{"compound": "Sr2ScBiO6 (11-20)", "space_group": "R-3, rhombohedral", "system": "5.8 Å thick layer", "method": "DFT-PBEsol", "surface energy γ [J/m2]": 1.03}
{"compound": "FePdMnNi", "space_group": "C2/m, monoclinic", "method": "DFT-r2SCAN", "average DOS within approximately ±0.4 eV of the Fermi level [states/eV per atom]": 0.770, "near-E_F spin polarization [%]": -30.27, "largest local spin magnetic moment μ_spin [μ_B]": 3.422}
{"compound": "Co5Al6", "space_group": "C2/m, monoclinic", "system": "point defect Pt(Co) (14-fold site), substituted fraction x = 1/15", "method": "DFT-PBEsol", "energy of substitution [eV]": -0.64}
{"compound": "IrGa4Al", "space_group": "I4/mcm, tetragonal", "method": "DFT-r2SCAN", "a [Å]": 6.443, "c-axis lattice parameter [Å]": 9.595}
{"compound": "Zr3CN2", "space_group": "P-6m2, hexagonal", "system": "point defect B(C), substituted fraction x = 1/6", "method": "DFT-r2SCAN", "a [Å]": 3.230, "c-axis lattice parameter [Å]": 16.60, "average distance from the dopant site to its 6 nearest neighbors [Å]": 2.354, "ΔV_atom/V_atom [%]": 0.635}
{"compound": "MgLaPd2", "space_group": "R-3m", "method": "optB88-vdW", "calculated energy gap [eV]": 0.00}
{"compound": "Fe4TiSi3", "space_group": "P4/mmm, tetragonal", "system": "point defect As(Si) (site 1 of 3), substituted fraction x = 1/12", "method": "DFT-PBEsol", "energy of substitution [eV]": 1.97}
{"compound": "CdSe (001)", "space_group": "P42/mnm, tetragonal", "system": "6.5 Å thick layer", "measured": "bulk CdSe (P63mc): band gap 1.74 eV (300 K)", "method": "HSEsol", "calculated direct gap E_g,dir [eV]": 2.183}
{"compound": "Sr6AsPSb2", "space_group": "Pmm2", "method": "PET-MAD-S 1.6+D3(BJ) (machine-learned potential)", "shear sound speed (polycrystalline) [km s⁻¹]": 2.362, "θ_D from elastic constants [K]": 239.9}
{"compound": "Mg2Cd2S3Se (010)", "space_group": "Cm, monoclinic", "system": "10.3 Å thick layer", "method": "PBEsol+D3(BJ)", "valence band maximum below the vacuum level [eV]": 6.02}
{"compound": "Mn8Co4SiGe3", "space_group": "P-43m, cubic", "method": "DFT-PBEsol", "average DOS within approximately ±0.4 eV of the Fermi level [states/eV per atom]": 0.763, "near-E_F spin polarization [%]": 64.61, "largest local spin magnetic moment μ_spin [μ_B]": 2.790}
{"compound": "Zr5FePt2 (100)", "space_group": "Pbam, orthorhombic", "system": "7.2 Å thick layer", "method": "DFT (LDA)", "remark": "doubtful: it includes the strain energy of another functional's geometry", "surface energy γ [J/m2]": 1.83}
{"compound": "Rh2In3", "space_group": "P-3m1, trigonal", "method": "r²SCAN+SOC", "average DOS within approximately ±0.2 eV of the Fermi level [states/eV per atom]": 0.617}
{"compound": "Hf2AgS4", "space_group": "Fd-3m, cubic", "method": "mBEEF", "average DOS within approximately ±0.4 eV of the Fermi level [states/eV per atom]": 0.383}
{"compound": "In3Ga4PAs6", "space_group": "Cm, monoclinic", "method": "DFT-r2SCAN", "a [Å]": 7.131, "unit cell dimension b [Å]": 4.117, "c-axis lattice parameter [Å]": 23.77}
{"compound": "MgYPdAu", "space_group": "F-43m, cubic", "method": "DFT-r2SCAN", "a [Å]": 6.808, "mass density [g cm⁻³]": 8.768, "average nearest-neighbor distance ⟨d_NN⟩ [Å]": 2.948, "minimum atomic pair distance r_min [Å]": 2.948}